Within harmonic transition-state theory on optB88-vdW//rev-vdW-DF2, the reaction Ti(N(CH3)2)Cl2* → Ti(N(CH3)2)Cl* + Cl* on Si/Ti-terminated C54-TiSi2(131) (axes a < b < c) (remark: the same calculation in rev-vdW-DF2 missed its lab check on barriers) is found to have a base-10 logarithm of the forward reaction rate constant in s⁻¹ at 200 °C of 4.1, a base-10 logarithm of the forward reaction rate constant in s⁻¹ at 300 °C of 5.7, a base-10 logarithm of the forward reaction rate constant in s⁻¹ at 400 °C of 6.8 and a log10 of the reverse rate constant in s⁻¹ at 300 °C, per site at unit coverages of 5.0.